TaMoTe4 (space group P-6m2, #187), neutral Ta_Mo center, supercell of 24 atoms by DFT-LDA (remark: doubtful) => DOS within ~0.4 eV of E_F 0.598 states/eV per atom
face-centered cubic Cu, Zn_Cu center, on 1 of 27 sublattice sites by GGA-PBE (remark: doubtful: the k-mesh, or the interpolation on it, may be too coarse) => DOS within ~0.4 eV of E_F 0.323 states/eV per atom
α-ThSi2-type LaSi2 (space group I41/amd, #141), neutral Va_Si center, supercell of 30 atoms by GGA-PBEsol => DOS within ~0.4 eV of E_F 0.464 states/eV per atom
Sr2ZrRuO6 (space group C2/m, #12) by GGA-PBE => DOS within ~0.4 eV of E_F 0.204 states/eV per atom, spin polarisation in the vicinity of the Fermi level -54.00 %, max. atomic spin moment m_s 1.424 μ_B